DFT results

* amorphous In-Zn-O with In:Zn = 1:2, Zn atom (bonded to 4 O at 1.91 to 1.97 Å), defect-free, melt-quenched sample 4: LAK on r²SCAN geometries (remark: such values missed their lab check; a learned potential made the glass) electric quadrupole interaction constant C_Q(⁶⁷Zn) 20.5 MHz
* clean Ge(100)-p(2×2) with buckled dimers, C atom (bonded to 3 C and Ru) of intact adsorbed Ru(EtCp)2, areal coverage of 0.78 per square nanometer: r²SCAN ΔSCF on r²SCAN+rVV10 geometries (remark: not checked against measurements; partly dissociated, with a bond stretched by over 18%; less sure, as electrons probably drifted into a level that the hole pulls down) core-level C 1s binding-energy shift (relative to C bonded to 3 C and Ru in gaseous Ru(EtCp)2) 0.08 eV, final-state (screening) part of the C 1s shift (relative to C bonded to 3 C and Ru in gaseous Ru(EtCp)2) -1.78 eV
* C replacing O, plus added H, near the interface of an amorphous Al2O3 layer on amorphous InGaZn4O7, in the amorphous InGaZn4O7, 6.6 Å away from interface 1: hybrid DFT (HSE06) (remark: one site in one model; the glass itself may hold the carrier; the passivant doesn't stay bonded at the defect; includes a wider rearrangement of the stack; an unsure charge correction; its depth differs with its charge; this method missed its lab check) ε(+7/+5) − E_VBM, a-InGaZn4O7 1.87 eV, ε(+5/+3) − E_VBM, a-InGaZn4O7 2.28 eV
* HCOOH* dissociation to CHOH* and O* on Ir(211) with 1.6 preadsorbed methylcyclopentadienyl groups per nm², surface cell area 1.82 nm²: harmonic transition-state theory on optB88-vdW//rev-vdW-DF2 (remark: the same calculation in rev-vdW-DF2 missed its lab check on clean surfaces' barriers) log10 of the forward rate coefficient in s⁻¹ at 200 °C 6.7, log10 of the forward rate coefficient in s⁻¹ at 300 °C 7.7, log10 of the forward rate coefficient in s⁻¹ at 400 °C 8.4, 300 °C reverse rate constant per site at unit coverages, log10(k/s⁻¹) 2.3
* one Ca atom on free-standing 1H-MoS2 single layer with one column of S (upper and lower) substituted by O: rev-vdW-DF2 on r²SCAN+rVV10 geometries (remark: the same calculation in r2SCAN+rVV10 missed its lab check; may not be converged) E_bind at the most favourable binding site, free-atom reference, positive when bound 1.98 eV, ETS (through-sheet penetration, free atom = 0) 3.48 eV, most favourable site energy, adatom on the perfect sheet taken as zero -0.63 eV, energy of the penetration transition state referenced to the adatom on the pristine sheet 4.83 eV
* lone Ni adatom on an octahedrally coordinated (1T) HfSe2 monolayer: HSE06+D3(BJ)//r²SCAN+rVV10 (remark: the same calculation in r2SCAN+rVV10 missed its lab check on metal adatoms) Ead, free-atom reference (negative for exothermic adsorption) -3.198 eV
* MgO (space group Fm-3m), vanadium (V, which isn't a vacancy) on Mg's site, charge +1, spin 1, about D4h symmetry, nucleus: V with 6 O at 2.02 to 2.08 Å, part of the defect and with the most spin: PBEsol on HSE06 geometries (remark: not checked against measurements) ⁵¹V quadrupolar coupling constant 7.56 MHz
* WO2Cl2 adsorbate on tetragonal WSi2(112) (Si termination) precovered with N(CH3)2 at 4.0 nm⁻², surface cell area 1.24 nm²: rev-vdW-DF2 (remark: this method missed its lab check on clean surfaces; the surface itself rearranges; the layer rearranges into a higher form than its reference, and a lower one may exist) E_ads (negative if bound) -1.49 eV
* one Sr atom on free-standing monolayer 1T-HfS2 with one S vacancy in the upper face: RPBE on r²SCAN+rVV10 geometries (remark: the same calculation in r2SCAN+rVV10 missed its lab check) E_bind at the most favourable binding site, free-atom reference, positive when bound 2.73 eV, most favourable site energy, adatom on the perfect sheet taken as zero 0.17 eV
* O-site vacancy in 5:1 In:Hf amorphous oxide (cation atomic ratio), mean value over the sites: hybrid DFT (HSE06) (remark: a learned potential made the glass; probably too shallow; leaves out levels buried in the valence band, so may be too shallow; some of its traps are shallow in r2SCAN, and may ionise in a larger cell) Ed − EC (filled KS defect level), q = 0 -1.10 eV
* fluorine-terminated m-HfO2(-111) with a F surface density of 18.3 nm⁻², etch step HBr(g) → Br (on 1 Hf) + H (on 1 O), with the surface's Hf-F and Hf-F formed, and O-Hf and Hf-F parted (HBr splitting its H-Br bond, starting over Hf and O), 1.31 nm² surface cell: RPBE//r²SCAN+rVV10 (remark: not checked against measurements; a higher saddle may lie on the way; the saddle covers only a later part of the step; the saddle covers only part of the step; the surface is metastable, as it has a lower form) reverse activation barrier, Ea,rev -0.07 eV
* (0001) surface of β-Si3N4 covered with 6.0 F/nm² and 6.0 NH/nm², etch step (*N)SiF3 + Cl(g) → *N• + SiClF3(g) (Cl• breaking the last Si-N back bond, from the Si side; once the site has reacted with 2 HF), 1.50 nm² surface cell: RPBE//r²SCAN+rVV10 (remark: not checked against measurements) desorption energy of the volatile product -0.14 eV
* additional F atom in a-Hf41Si11N48, one cell, lowest-energy site, neighbours Hf 2.07 Å, Hf 2.18 Å, N 2.77 Å, zero-point energy not included: PBEsol on rescaled r²SCAN geometries (remark: not checked against measurements; a most stable site has a host atom moved to another place, and a lower one may have been missed; a learned potential made the glass) energy change per atom on dissolving from F2 gas into the most stable site -4.88 eV
* O vacancy near the a-SiO2/monolayer-MoS2 interface, 2-coordinated site (all Si) in amorphous SiO2, 3.5 Å away from interface 2: HSE06+D3(BJ) (remark: one site in one model; this method missed its lab check) isotropic 29Si hyperfine splitting constant of the atom bearing the most spin density, in the +1 charge state -1293.0 MHz
* the reaction NiCl2* + Si* → NiCl* + SiCl* on Ni/Si-terminated NiSi(010) (axes b < a < c): harmonic transition-state theory on rev-vdW-DF2 (remark: this method missed its lab check on barriers; the barrier may be too low, as DFT didn't follow the whole path) log10 of the forward rate constant in s⁻¹ at 200 °C, per site at unit coverages 9.0, log10 of the forward rate constant in s⁻¹ at 300 °C, per site at unit coverages 9.6, log10 of the forward rate constant in s⁻¹ at 400 °C, per site at unit coverages 10.1, 300 °C reverse rate constant per site at unit coverages, log10(k/s⁻¹) 4.8
* bare Mo(110), O atom (bonded to C; one of 2 alike) of intact adsorbed dicobalt hexacarbonyl tert-butylacetylene, coverage 0.65 per nm²: RPBE ΔSCF on r²SCAN+rVV10 geometries (remark: not checked against measurements; partly dissociated, with a bond stretched by over 18%; a charge-transfer final state, so the main line may lie higher) ΔEB(O 1s) + Φ(adsorbate-free surface), relative to gaseous Co2(CO)6(HC≡CtBu), O bonded to C -2.32 eV